{"formula": "baddeleyite-type hafnium dioxide", "case": "complex formed by niobium on the hafnium site and zirconium on the hafnium site (NbHf–ZrHf), charge 0, spin 1/2, about C1 symmetry, nucleus: O with 1 Nb at 2.00 Å and 2 Hf at 2.07 to 2.13 Å, 2.0 Å from the atom with the most spin", "xc": "HSE06", "¹⁷O HFC principal value A_ii (lowest in magnitude) [MHz]": -3.53, "¹⁷O HFC principal value A_ii (second largest in magnitude) [MHz]": 6.24, "¹⁷O principal hyperfine coupling constant (largest in magnitude) [MHz]": 9.38, "core-polarization contribution to the ¹⁷O isotropic hyperfine coupling constant [MHz]": 0.59}
{"formula": "α-aluminium oxide", "sg": "R-3c", "case": "interstitial ruthenium atom (Ru(i)), charge +1, spin 1/2, about Ci symmetry, nucleus: O with 4 Al at 1.86 to 2.06 Å and 1 Ru at 2.23 Å, 2.23 Å from the atom with the most spin, mean of 2 alike", "xc": "HSE06", "¹⁷O HFC principal value A_ii (lowest in magnitude) [MHz]": -83.9, "¹⁷O HFC principal value A_ii (second largest in magnitude) [MHz]": -84.2, "¹⁷O principal hyperfine coupling constant (largest in magnitude) [MHz]": -134, "core-polarization contribution to the ¹⁷O isotropic hyperfine coupling constant [MHz]": 12.4}
{"formula": "rock-salt magnesia", "case": "complex formed by lithium on the magnesium site and nitrogen on the oxygen site (LiMg–NO), charge 0, spin 1, about C2v symmetry, nucleus: O with 6 Mg at 2.09 to 2.14 Å, 2.92 Å from the atom with the most spin, mean of 2 alike", "xc": "HSE06", "¹⁷O HFC principal value A_ii (lowest in magnitude) [MHz]": 0.29, "¹⁷O HFC principal value A_ii (second largest in magnitude) [MHz]": 0.30, "¹⁷O principal hyperfine coupling constant (largest in magnitude) [MHz]": -13.2, "core-polarization contribution to the ¹⁷O isotropic hyperfine coupling constant [MHz]": 3.52}
{"formula": "monoclinic zirconium oxide", "sg": "P21/c", "case": "vanadium on the zirconium site, charge +2, spin 1/2, about C1 symmetry, nucleus: O with 3 Zr at 2.15 to 2.22 Å and 1 O at 2.42 Å, with the most spin", "xc": "HSE06", "remark": "a lower, rearranged state exists", "¹⁷O HFC principal value A_ii (lowest in magnitude) [MHz]": 69.1, "¹⁷O HFC principal value A_ii (second largest in magnitude) [MHz]": 69.9, "¹⁷O principal hyperfine coupling constant (largest in magnitude) [MHz]": -289, "core-polarization contribution to the ¹⁷O isotropic hyperfine coupling constant [MHz]": 103}
{"formula": "zircon-type ZrSiO4", "case": "complex formed by an interstitial hydrogen atom and an interstitial hydrogen atom (H(i)–H(i)), charge +1, spin 1/2, about C1 symmetry, nucleus: O with 1 Si at 1.61 Å and 2 Zr at 2.17 to 2.20 Å, 2.17 Å from the atom with the most spin", "xc": "HSE06", "remark": "this charge is never the stable one", "¹⁷O HFC principal value A_ii (lowest in magnitude) [MHz]": -0.19, "¹⁷O HFC principal value A_ii (second largest in magnitude) [MHz]": 7.50, "¹⁷O principal hyperfine coupling constant (largest in magnitude) [MHz]": 8.06, "core-polarization contribution to the ¹⁷O isotropic hyperfine coupling constant [MHz]": 1.21}
{"formula": "monoclinic gallia", "case": "complex formed by magnesium on the gallium site and magnesium on the gallium site (MgGa–MgGa), charge +1, spin 3/2, on the Ga site with 6 O at a mean 2.00 Å and the Ga site with 6 O at a mean 2.00 Å, about C1 symmetry, nucleus: O with 2 Ga at 1.90 Å and 1 Mg at 2.11 Å, 4.93 Å from the atom with the most spin", "xc": "HSE06", "¹⁷O HFC principal value A_ii (lowest in magnitude) [MHz]": 11.2, "¹⁷O HFC principal value A_ii (second largest in magnitude) [MHz]": 11.5, "¹⁷O principal hyperfine coupling constant (largest in magnitude) [MHz]": -90.3, "core-polarization contribution to the ¹⁷O isotropic hyperfine coupling constant [MHz]": 29.1}